## amorphous In-Ga-Zn oxide (In:Ga:Zn = 2:3:1), O atom (bonded to 1 In and 2 Ga; 3.28 Å from the defect) at interstitial H (charge +1; as a hydroxyl; nearest metals Ga at 2.4 Å, Ga at 2.5 Å, Ga at 2.8 Å, Ga at 2.8 Å and In at 3.2 Å)
DFT (r2SCAN) results
remark: such values missed their lab check; a learned potential made the glass
¹⁷O quadrupolar coupling constant C_Q: 5.06 MHz
ηQ: 0.45

## pristine bixbyite Sc2O3(111) surface, reaction Sc(acac)* + Hacac(g) → Sc(acac)2* + H* (on O) at a top Sc atom (originally bonded to 5 O), cell area 1.67 nm²
RPBE//r2SCAN+rVV10 results
remark: not checked against measurements; a state may be metastable
ΔE of ligand uptake: -0.11 eV

## amorphous In-Ga-Zn-O (In:Ga:Zn = 4:1:1), Ga atom (bonded to 5 O at 1.88 to 2.00 Å), defect-free quenched configuration #2
LAK on r2SCAN geometries results
remark: such values missed their lab check; a learned potential made the glass
⁷¹Ga quadrupolar coupling constant C_Q: 7.5 MHz

## Zr-doped Σ3 (111)[1-10] symmetric tilt grain boundary in bcc Mo, solute concentration at the boundary of 1 atom/0.69 nm²
DFT (r2SCAN) results
remark: not checked against measurements
surface segregation energy from a substitutional site in bulk Mo, solute at its most stable site on either fracture surface (negative if bound): -1.09 eV